First-principles data

DFT-HSE06 predicts that a (001) film of MgIn8 (about 10 Å thick, with Cd for the outermost In) has a theoretical band gap of 0.00 eV.